At the vdW-DF2 level, a (010) slab of MgHf5N6 (C2/m) (4.7 Å thick film) shows a density of states within about 0.2 eV of the Fermi energy of 0.677 states/eV per atom.